We ran r²SCAN on a neutral Ba vacancy in BaAgAl3 (I4mm) (25-atom cell) and found that its mean radial displacement of the defect's first coordination shell (positive outward) is -0.031 Å and its maximum host-atom displacement is 0.082 Å.